First-principles data

Within r²SCAN ΔSCF, the Mg-Si pair (Mg_Si–Si_N) in β-silicon nitride (charge -1, on the N site with 3 Si at 1.73 Å, atom: Mg with 4 N at 1.92 to 2.50 Å and 1 Si at 2.50 Å, part of the defect) (remark: such values missed their lab check, which had only other elements; the frozen core may make Mg's shifts 10 to 20% too large) is found to have a Mg 2p BE shift referenced to the magnesium-on-silicon defect with charge -2 of 1.16 eV, an initial-state term of ΔEB(Mg 2p) (reference: Mg on the Si site, defect charge -2) of 1.32 eV and a final-state contribution to the Mg 2p core-level shift relative to Mg on the Si site in charge state -2 of -0.16 eV. Within r²SCAN ΔSCF, the Mg-Cu pair (Mg_Si–Cu_i) in low quartz (silica) (charge -1, atom: Mg with 4 O at 1.85 to 1.95 Å, part of the defect) (remark: such values missed their lab check, which had only other elements; the frozen core may make Mg's shifts 10 to 20% too large) is found to have a Mg 2p BE shift referenced to the magnesium-on-silicon defect with charge -2 of 1.47 eV, an initial-state term of ΔEB(Mg 2p) (reference: Mg on the Si site, defect charge -2) of 1.48 eV and a final-state contribution to the Mg 2p core-level shift relative to Mg on the Si site in charge state -2 of -0.01 eV. Within HSE06 ΔSCF on r²SCAN geometries, the Ge-Mg pair (Ge_In–Mg_In) in cubic indium oxide (charge 0, on the In site with 6 O at 2.18 Å and the In site with 6 O at 2.13 to 2.23 Å, atom: Mg with 6 O at 2.06 to 2.38 Å, part of the defect) (remark: such values missed their lab check, which had only other elements; the frozen core may make Mg's shifts 10 to 20% too large) is found to have a Mg 2p BE shift referenced to the magnesium-on-indium defect with charge -1 of 0.56 eV. Within HSE06 ΔSCF on r²SCAN geometries, the Mg-Si pair (Mg_Ga–Si_Ga) in gallium phosphide (charge 0, atom: Mg with 4 P at 2.45 to 2.50 Å, part of the defect) (remark: such values missed their lab check, which had only other elements; one k-point can split like atoms by about 0.3 eV; the frozen core may make Mg's shifts 10 to 20% too large) is found to have a Mg 2p BE shift referenced to the magnesium-on-gallium defect with charge -1 of 0.38 eV.